DFT results

| formula | case | functional | remark | result |
|---|---|---|---|---|
| bare W(110) | reaction Si2Cl6 → Si2Cl5* + Cl* at a full inhibitor layer of butanethiol (bound by BuSH → C4H9S* + ½ H2; 6.1 per nm²), 1.48 nm² cell, gas at 10 Pa | transition-state theory on r²SCAN+rVV10 | not checked against measurements; from a constrained structure, not a true saddle; the final products' energy is unknown; the inhibitors move aside, over an unknown barrier; with estimated vibrations | log10 of the net rate per site in s⁻¹, ignoring competing reactions (250 °C) -64.5; log10 of the net rate per site in s⁻¹, ignoring competing reactions (400 °C) -50.3; log10 of the net rate per site in s⁻¹, ignoring competing reactions (550 °C) -41.2 |
| hydroxylated monoclinic HfO2(-111) surface with 2.3 terminal and 2.3 bridging OH groups per nm² | reaction O-H* + HfCl4 → O-HfCl3* + HCl at a full inhibitor layer of butanethiol (bound by BuSH + OH* → C4H9S* + H2O; 3.8 per nm²), less one molecule per cell,, 1.31 nm² cell, gas at 10 Pa | transition-state theory on r²SCAN+rVV10 | not checked against measurements; from a constrained structure, not a true saddle; with estimated vibrations | log10 of the net rate per site in s⁻¹, ignoring competing reactions (150 °C) 4.0; log10 of the net rate per site in s⁻¹, ignoring competing reactions (250 °C) 4.1; log10 of the net rate per site in s⁻¹, ignoring competing reactions (350 °C) 4.1 |
| amorphous SiO2 with 4.1 OH per nm² | reaction O-H* + HfCl4 → O-HfCl3* + HCl at a full inhibitor layer of (dimethylamino)dimethyl(octyl)silane (bound by SiMe2(nOct)(NMe2) + H* → SiC10H23* + C2H7N; 2.8 per nm²), less one molecule per cell,, 1.45 nm² cell, gas at 10 Pa | transition-state theory on HSE06-D3(BJ)//r²SCAN+rVV10 | not checked against measurements; an unconfirmed saddle; one patch of a glass that a learned potential made; the reference layer relaxed to a lower form; the separated products may be too high; the slab has a lower form; with estimated vibrations | log10 of the net rate per site in s⁻¹, ignoring competing reactions (150 °C) 1.5; log10 of the net rate per site in s⁻¹, ignoring competing reactions (250 °C) 1.2; log10 of the net rate per site in s⁻¹, ignoring competing reactions (350 °C) 1.0 |
| clean (0001) facet of Ru | reaction C2H5S* → C2H5* + S* at a full inhibitor layer of diethyl disulfide (bound by Et2S2 → 2 C2H5S*; 2.5 per nm²), 1.57 nm² cell | transition-state theory on rev-vdW-DF2//r²SCAN+rVV10 | r2SCAN+rVV10 missed its lab check on layers' densities and losses; the loss may only thin the layer; the product can fall back, so it assumes a further step that takes 1 s; the products may lie far above their lowest places; with estimated vibrations | log10 of the net rate per site in s⁻¹, ignoring competing reactions (150 °C) 0.2; log10 of the net rate per site in s⁻¹, ignoring competing reactions (250 °C) 0.1; log10 of the net rate per site in s⁻¹, ignoring competing reactions (350 °C) 0.1; log10 of the net rate per site in s⁻¹, ignoring competing reactions (450 °C) 0.0 |
| bare TiN(100) | reaction [CH3O3S]* + Ru(EtCp)2 → EtCp* + [CH3O3S]Ru(EtCp)* (Ru(EtCp)2 = bis(ethylcyclopentadienyl)ruthenium) at a full inhibitor layer of methanesulfonic acid (bound by MeSO3H → CH3SO3* + ½ H2; 5.6 per nm²), less one molecule per cell,, 1.78 nm² cell, gas at 10 Pa | transition-state theory on rev-vdW-DF2//r²SCAN+rVV10 | not checked against measurements; a lower path may exist; from a constrained structure, not a true saddle; the final products' energy is unknown; with estimated vibrations | log10 of the net rate per site in s⁻¹, ignoring competing reactions (150 °C) -80.4; log10 of the net rate per site in s⁻¹, ignoring competing reactions (250 °C) -65.2; log10 of the net rate per site in s⁻¹, ignoring competing reactions (350 °C) -54.9 |
| clean (111) facet of Cu | reaction HfCp(OMe)3 → Hf(C5H5)(OMe)2* + OMe* (HfCp(OMe)3 = (cyclopentadienyl)trimethoxohafnium) at a full inhibitor layer of acetylacetone (enol) (bound by Hacac → C5H7O2* + ½ H2; 2.7 per nm²), 1.48 nm² cell, gas at 10 Pa | transition-state theory on r²SCAN+rVV10 | not checked against measurements; a product has no bond to the surface, and might desorb; an unconfirmed saddle; the inhibitors move aside, over an unknown barrier; the product can fall back, so it assumes a further step that takes 1 s; with estimated vibrations | log10 of the net rate per site in s⁻¹, ignoring competing reactions (150 °C) -7.6; log10 of the net rate per site in s⁻¹, ignoring competing reactions (250 °C) -9.3; log10 of the net rate per site in s⁻¹, ignoring competing reactions (350 °C) -10.4 |